Calculated properties

compound	symmetry	case	functional	remark	result
PbTe<sub>3</sub>	No. 129	chlorine atom occupying a tellurium lattice site (next to 6 Te), site fraction 1/24	DFT (PBEsol)	doubtful	ΔE<sub>sub</sub> -0.56 eV
Zr<sub>3</sub>Cu<sub>4</sub>Al<sub>2</sub> (001)	No. 12	14.1 Å thick	HSE06 hybrid DFT	-	computed band gap E<sub>g</sub> 0.00 eV
Cs<sub>2</sub>PdS<sub>2</sub> (010)	No. 71	11.0 Å thick	DFT (PBEsol)	-	valence band maximum below the vacuum level 3.74 eV
Nb<sub>3</sub>W<sub>5</sub>	No. 229	neutral tungsten vacancy (next to 8 W), Nb-rich environment, 32 atoms per supercell	HSE06 hybrid DFT	doubtful: it includes the strain energy of another functional's geometry	formation energy E<sub>f</sub> 5.84 eV
orthorhombic InGaAl₃P₅	Imm2, #44	-	optB88-vdW	-	orientationally averaged effective hole mass (harmonic average) 0.300 mₑ
HfPd<sub>2</sub>Te<sub>6</sub>	No. 164	platinum atom occupying a palladium lattice site, site fraction 1/8	r2SCAN+D3(BJ)	-	ΔE<sub>sub</sub> -0.34 eV
BaSb<sub>2</sub>AlGaO<sub>7</sub>	No. 146	-	r2SCAN meta-GGA	-	average electron effective mass 0.90 mₑ
Fe<sub>2</sub>Pd<sub>9</sub>Ni	No. 123	neutral nickel vacancy, supercell of 48 atoms	r2SCAN meta-GGA	doubtful	net μ<sub>spin</sub> per cell 42.19 μB
Pb<sub>8</sub>Se<sub>5</sub>STe<sub>2</sub>	No. 22	-	DFT (PBEsol)	-	volume 29.3 Å^3/atom
Mg<sub>2</sub>Y<sub>3</sub>Sc	-	(101) slab, approximately 14 Å in thickness, {301}-oriented in the parent tetragonal frame, calcium in place of the outermost magnesium	DFT (PBEsol)	-	average distance from each atom to its closest neighbor 3.254 angstrom; out-of-plane distance between the outermost atoms 13.34 angstrom; distance from a substituted site to the nearest host atom in the film 3.560 angstrom
InAl<sub>4</sub>P<sub>2</sub>As<sub>3</sub>	No. 8	-	DFT (PBEsol)	-	orientationally averaged effective hole mass (harmonic average) 0.262 mₑ
BeTlSbCl<sub>6</sub>	No. 143	atomically thin sheet, layer number N = 1	HSE06 hybrid DFT	doubtful	orientationally averaged effective hole mass (harmonic average) 2.365 mₑ
Te<sub>2</sub>Se	No. 160	atomically thin sheet, 2-layer	r2SCAN+D4	-	average electron effective mass 0.11 mₑ
wurtzite cadmium(II) sulfide	No. 186	calcium atom occupying a cadmium lattice site, site fraction 1/18	HSE06 hybrid DFT	-	ΔE<sub>sub</sub> -2.44 eV
Ti2VO4	Fdd2	(100) surface, 7.1 Å film	DFT (PBEsol)	-	average distance from each atom to its closest neighbor 1.934 angstrom; film thickness t from the outermost nuclear positions 6.180 angstrom; shortest interatomic distance 1.850 angstrom
SnGe<sub>3</sub>Pb<sub>3</sub>C<sub>3</sub>	No. 160	-	rVV10	-	average DOS within approximately ±0.4 eV of the Fermi level 0.420 states/eV per atom